Computed values

Co2Mo (Cmcm, No. 63) by HISS+SOC => calculated E_gap 0.00 eV
Ga3Al2InN6 (P1, No. 1) by HSE12s (remark: doubtful: it includes the strain energy of another functional's geometry) => mixing enthalpy with respect to P31m InGa5N6 and P31m InAl5N6 -2.159 meV/atom
ZnCdOS (P4/nmm, No. 129) by GGA-PBEsol => formation enthalpy -0.80 eV per atom
CaCsSb (P4/nmm, No. 129), at the lattice parameters of CsSrSb by r²SCAN => mean nearest-neighbour distance 3.551 Å, average distance from the Ca site to its 4 nearest neighbors 3.245 Å
GaCoOsTi (F-43m, No. 216) by vdW-DF3-opt2 => lowest Γ-point phonon frequency excluding acoustic modes (imaginary reported as negative) 208.9 cm^-1
ScAg2NaCl6 (R-3, No. 148), +1% uniaxial deformation along [1-100] by r²SCAN => strain energy 0.201 meV/atom, uniaxial stress (+ tensile, − compressive) 0.279 GPa
Pb2Sn2Te2SSe (Cm) by HSE => formation enthalpy -0.40 eV per atom
Ba2LaSbO6 (Fm-3m), on the lattice of Ba2HoSbO6 by PBE0 => calculated Eg (direct) 6.881 eV